Simulation summary

PBEsol + a wind-force scattering model gives the vacancy-mediated Ru self-diffusion jump in ruthenium (P6₃/mmc, hexagonal) (2.7 Å jump with fractional vector 1, 1, 0) (remark: the same calculation in r2SCAN missed its lab check; its sign is often wrong in transition metals) an electron-wind coefficient K = Z*_wind ρ for current along the jump (negative for a push along the electron flow) of 126 μΩ cm.
RPBE + a wind-force scattering model predicts that the hop of a single W impurity into an adjacent Nb vacancy in niobium (Im3̄m, cubic) (2.86 Å jump with fractional vector 0.5, 0.5, 0.5) (remark: the same calculation in r2SCAN missed its lab check; its sign is often wrong in transition metals) has an electron-wind coefficient K = Z*_wind ρ for current along the jump (negative for a push along the electron flow) of 109 μΩ cm.
PBEsol + a wind-force scattering model gives the jump of one solute Sb atom into a neighboring Ta vacancy in Ta (Im-3m) (2.86 Å jump with fractional vector 0.5, 0.5, 0.5) (remark: the same calculation in r2SCAN missed its lab check; its sign is often wrong in transition metals) an electron-wind coefficient K = Z*_wind ρ for current along the jump (negative for a push along the electron flow) of 113 μΩ cm.
LAK + a wind-force scattering model predicts that the hop of a single Ti impurity into an adjacent Mo vacancy in molybdenum (Im3̄m, cubic) (2.73 Å jump with fractional vector 0.5, 0.5, 0.5) (remark: the same calculation in r2SCAN missed its lab check; its sign is often wrong in transition metals) has an electron-wind coefficient K = Z*_wind ρ for current along the jump (negative for a push along the electron flow) of 62 μΩ cm.
r2SCAN + a wind-force scattering model predicts that the jump of one host Al atom into a neighboring Al vacancy in CuAl (C2/m) (2.85 Å jump with fractional vector 0.19, -0.5, 0.08, from the 4i Al site whose nearest neighbor is Cu at 2.43 Å to an equivalent one, cell with β = 125°) (remark: this method missed its lab check) has an electron-wind coefficient K = Z*_wind ρ for current along the jump (negative for a push along the electron flow) of -87 μΩ cm.
LAK + a wind-force scattering model predicts that the hop of a single W impurity into an adjacent Rh vacancy in rhodium metal (Fm3̄m, cubic) (2.69 Å jump with fractional vector 0, 0.5, 0.5) (remark: the same calculation in r2SCAN missed its lab check; its sign is often wrong in transition metals) has an electron-wind coefficient K = Z*_wind ρ for current along the jump (negative for a push along the electron flow) of 112 μΩ cm.
LAK + a wind-force scattering model predicts that the hop of a single Re impurity into an adjacent W vacancy in tungsten (Im3̄m, cubic) (2.74 Å jump with fractional vector 0.5, 0.5, 0.5) (remark: the same calculation in r2SCAN missed its lab check; the calculated sign isn't robust; its sign is often wrong in transition metals) has an electron-wind coefficient K = Z*_wind ρ for current along the jump (negative for a push along the electron flow) of -92 μΩ cm.
PBEsol + a wind-force scattering model predicts that the vacancy-mediated Si self-diffusion jump in zirconium monosilicide (Cmcm, orthorhombic) (2.44 Å jump with fractional vector 0, -0.16, -0.5) (remark: the same calculation in r2SCAN missed its lab check; its sign is often wrong in transition metals) has an electron-wind coefficient K = Z*_wind ρ for current along the jump (negative for a push along the electron flow) of -94 μΩ cm.
r2SCAN + a wind-force scattering model predicts that the vacancy-mediated Si self-diffusion jump in titanium disilicide (Fddd, orthorhombic) (2.67 Å jump with fractional vector 0, 0.32, 0, with a the shortest axis and c the longest) (remark: this method missed its lab check; its sign is often wrong in transition metals) has an electron-wind coefficient K = Z*_wind ρ for current along the jump (negative for a push along the electron flow) of -105 μΩ cm.
PBEsol + a wind-force scattering model gives the vacancy-mediated Si self-diffusion jump in tantalum disilicide (P6₂22, hexagonal) (2.62 Å jump with fractional vector 0.32, 0.63, 0) (remark: the same calculation in r2SCAN missed its lab check; the calculated sign isn't robust; its sign is often wrong in transition metals) an electron-wind coefficient K = Z*_wind ρ for current along the jump (negative for a push along the electron flow) of 14 μΩ cm.
RPBE + a wind-force scattering model predicts that the vacancy-mediated Si self-diffusion jump in vanadium disilicide (P6₂22, hexagonal) (2.47 Å jump with fractional vector 0.33, 0.16, 0.33) (remark: the same calculation in r2SCAN missed its lab check; its sign is often wrong in transition metals) has an electron-wind coefficient K = Z*_wind ρ for current along the jump (negative for a push along the electron flow) of -50 μΩ cm.
PBEsol + a wind-force scattering model predicts that the jump of one host Zr atom into a neighboring Zr vacancy in Zr2Si (I4/mcm) (2.96 Å jump with fractional vector -0.32, -0.32, 0) (remark: the same calculation in r2SCAN missed its lab check; not relaxed in its magnetic state; its sign is often wrong in transition metals) has an electron-wind coefficient K = Z*_wind ρ for current along the jump (negative for a push along the electron flow) of 212 μΩ cm.
PBEsol + a wind-force scattering model gives the vacancy-mediated Si self-diffusion jump in palladium monosilicide (Pnma, orthorhombic) (3.45 Å jump with fractional vector 0, -1, 0) (remark: the same calculation in r2SCAN missed its lab check; its sign is often wrong in transition metals; the jump passes through an intermediate minimum) an electron-wind coefficient K = Z*_wind ρ for current along the jump (negative for a push along the electron flow) of -147 μΩ cm.
PBEsol + a wind-force scattering model predicts that the jump of one host Rh atom into a neighboring Rh vacancy in Rh2Si (Pnma) (2.8 Å jump with fractional vector -0.37, 0, 0.27, from the 4c Rh site whose nearest neighbor is Si at 2.47 Å to the 4c Rh site whose nearest neighbor is Si at 2.39 Å) (remark: the same calculation in r2SCAN missed its lab check; its sign is often wrong in transition metals) has an electron-wind coefficient K = Z*_wind ρ for current along the jump (negative for a push along the electron flow) of -110 μΩ cm.
RPBE + a wind-force scattering model gives the vacancy-mediated Si self-diffusion jump in pentamolybdenum trisilicide (I4/mcm, tetragonal) (3.33 Å jump with fractional vector 0.17, -0.17, -0.5, from the 8h Si site to an equivalent one) (remark: the same calculation in r2SCAN missed its lab check; the calculated sign isn't robust; its sign is often wrong in transition metals) an electron-wind coefficient K = Z*_wind ρ for current along the jump (negative for a push along the electron flow) of -27 μΩ cm.
PBEsol + a wind-force scattering model predicts that the vacancy-mediated Ti self-diffusion jump in pentatitanium trisilicide (P6₃/mcm, hexagonal) (3.12 Å jump with fractional vector -0.08, 0.33, 0.25, from the 4d Ti site to the 6g Ti site) (remark: the same calculation in r2SCAN missed its lab check; may be far off, as the crystal has few carriers; its sign is often wrong in transition metals) has an electron-wind coefficient K = Z*_wind ρ for current along the jump (negative for a push along the electron flow) of 122 μΩ cm.
RPBE + a wind-force scattering model gives the vacancy-mediated Al self-diffusion jump in copper dialuminide (I4/mcm, tetragonal) (2.85 Å jump with fractional vector 0.18, 0.18, -0.5) (remark: the same calculation in r2SCAN missed its lab check) an electron-wind coefficient K = Z*_wind ρ for current along the jump (negative for a push along the electron flow) of -114 μΩ cm.
r2SCAN + a wind-force scattering model predicts that the hop of a single Mo impurity into an adjacent Ag vacancy in silver (Fm3̄m, cubic) (2.9 Å jump with fractional vector 0, 0.5, 0.5) (remark: this method missed its lab check; the functionals differ widely; not relaxed in its magnetic state) has an electron-wind coefficient K = Z*_wind ρ for current along the jump (negative for a push along the electron flow) of -287 μΩ cm.
LAK + a wind-force scattering model gives the vacancy-mediated Al self-diffusion jump in zirconium trialuminide (I4/mmm, tetragonal) (2.83 Å jump with fractional vector -0.5, -0.5, 0, from the 4d Al site to an equivalent one, D023 structure) (remark: the same calculation in r2SCAN missed its lab check; its sign is often wrong in transition metals) an electron-wind coefficient K = Z*_wind ρ for current along the jump (negative for a push along the electron flow) of -53 μΩ cm.
RPBE + a wind-force scattering model predicts that the vacancy-mediated Si self-diffusion jump in tungsten disilicide (I4/mmm, tetragonal) (2.63 Å jump with fractional vector -0.5, -0.5, -0.17) (remark: the same calculation in r2SCAN missed its lab check; the scattering model may not suit this case; the calculated sign isn't robust; its sign is often wrong in transition metals) has an electron-wind coefficient K = Z*_wind ρ for current along the jump (negative for a push along the electron flow) of -2 μΩ cm.
r2SCAN + a wind-force scattering model predicts that the vacancy-mediated Mo self-diffusion jump in trimolybdenum silicide (Pm3̄n, cubic) (2.99 Å jump with fractional vector 0.5, 0.25, -0.25) (remark: this method missed its lab check; its sign is often wrong in transition metals) has an electron-wind coefficient K = Z*_wind ρ for current along the jump (negative for a push along the electron flow) of -78 μΩ cm.
LAK + a wind-force scattering model predicts that the jump of one host Hf atom into a neighboring Hf vacancy in HfSi (Pnma) (3.33 Å jump with fractional vector -0.35, 0.5, 0.25) (remark: the same calculation in r2SCAN missed its lab check; its sign is often wrong in transition metals) has an electron-wind coefficient K = Z*_wind ρ for current along the jump (negative for a push along the electron flow) of -96 μΩ cm.
RPBE + a wind-force scattering model gives the vacancy-mediated Al self-diffusion jump in Al₃Pd₂ (P3̄m1, trigonal) (3.05 Å jump with fractional vector 0.33, 0.67, -0.35, from the 1a Al site to the 2d Al site) (remark: the same calculation in r2SCAN missed its lab check; its sign is often wrong in transition metals) an electron-wind coefficient K = Z*_wind ρ for current along the jump (negative for a push along the electron flow) of -91 μΩ cm.
PBEsol + a wind-force scattering model gives the hop of a single Ti impurity into an adjacent Cu vacancy in copper (Fm3̄m, cubic) (2.53 Å jump with fractional vector 0, 0.5, 0.5) (remark: the same calculation in r2SCAN missed its lab check) an electron-wind coefficient K = Z*_wind ρ for current along the jump (negative for a push along the electron flow) of -328 μΩ cm.